First-principles data

We ran r2SCAN+rVV10 on the reaction NH3(g) → NH2* + H* (dissociative adsorption; NH2 goes to the Ga atom and H to the N atom) at two bonded surface atoms (bare Ga and bare N) on In-substituted bare GaN(10-10) (single In, nearest same-type top-layer site not bonded to the reaction site) (1.32 nm² cell) (remark: not checked against measurements) and found that its E(product) − E(separated reactants) is -2.62 eV.
When the reaction MoCl5 → MoCl4* + Cl* at a full inhibitor layer of trichloro(propyl)silane (bound by Si(nPr)Cl3 → SiC3H7* + 3 Cl*; 1.3 per nm²) on bare W(110) (1.48 nm² cell) is calculated with rev-vdW-DF2//r2SCAN+rVV10 (remark: not checked against measurements; its electronic state is in doubt; other bonds change too; the inhibitors move aside, over an unknown barrier), the reaction energy to the adsorbed products, relative to the separated reactants is -5.29 eV.
We ran rev-vdW-DF2 on the transfer of the cyclo[CCHCHCHCHCH] ligand from adsorbed Ti(cyclo[CCHCHCHCHCH])(C6H6) to the N/Ti-terminated TiN(100) surface to leave adsorbed Ti(C6H6) (remark: this method puts whole depositions too far uphill) and found that its reaction energy for separately adsorbed reactants and products is 1.29 eV.
When the reaction Mo(EtCp)* + O* → Mo(cyclo[C(CHCH3)CHCHCHCH])* + OH* on Mo(110) is calculated with RPBE//rev-vdW-DF2 (remark: this method puts whole depositions too far uphill), the reaction energy for separately adsorbed reactants and products is 0.71 eV.
We ran RPBE//rev-vdW-DF2 on the reaction CH3C(CH)O* → CH3C(C)O* + H* on Cu(111) (remark: not checked against measurements) and found that its reaction energy for separately adsorbed reactants and products is 0.86 eV.
We ran optB88-vdW//r2SCAN+rVV10 on the reaction O-[C3H9Si]* + Hf(MeCp)2Me(OMe) → O-Hf(MeCp)2(OMe)* + [C3H9Si]Me (Hf(MeCp)2Me(OMe) = methoxo(methyl)bis(methylcyclopentadienyl)hafnium) at a full inhibitor layer of (dimethylamino)trimethylsilane (bound by SiMe3(NMe2) + H* → SiC3H9* + C2H7N; 2.8 per nm²), less one molecule per cell, on amorphous SiO2 with 4.1 OH/nm² (1.45 nm² cell) (remark: not checked against measurements; a spectator ligand has slipped on or left its metal; one patch of a glass that a learned potential made; the slab has a lower form) and found that its reaction energy to the adsorbed products, relative to the separated reactants is 0.16 eV.
We ran RPBE//rev-vdW-DF2 on the surface step cyclo[CH(SiH)CHCHCHCH]* → (Cp)* + SiH* on the Ru/Si-terminated CsCl-type RuSi(110) surface (remark: not checked against measurements) and found that its reaction energy for separately adsorbed reactants and products is 0.51 eV.
When the reaction Ta-N + H2O → Ta-OH + H-N of one molecule with one Ta-N bond in amorphous Ta3N5 (at one 2.17 Å bond picked as typical, with the attacked Ta bonded to 7 N, and the leaving N to 3 Ta at angles of 98° and 100° to the bond) is calculated with r2SCAN on r2SCAN+rVV10 geometries (remark: the same calculation in r2SCAN+rVV10 missed its lab check on reaction energies; a learned potential made the glass; other bonds change too; the search is unsure in glasses with a metal; the molecule falls apart with no barrier; the attacked bond doesn't fully break), the overall reaction energy from the free gas molecule and guest-free glass to the product (negative if downhill) is -0.84 eV.